Calculated properties

- amorphous SiO₂ surface at a coverage of 4.1 OH per nm², O atom (in C3H9O3Si; bonded to C and Si; accepting an H bond from O) of the adsorbed product of the step O-H* + SiPh(OMe)3 → O-Si(OMe)3* + C6H6, coverage 0.69 per nm²: r2SCAN ΔSCF on r2SCAN+rVV10 geometries (remark: its lab check passed, but had no case like this; one small patch, and a learned potential made the glass; the surface is metastable, as it has a lower form; the product may have lower forms) O 1s binding energy (referenced to the vacuum level of the adsorbate-free surface, calibrated to one measured line) 538.53 eV, O 1s CLS relative to the substrate component 0.33 eV, initial-state component of the O 1s binding energy shift with respect to the substrate line 0.13 eV, screening component of the substrate-referenced oxygen 1s binding-energy shift 0.20 eV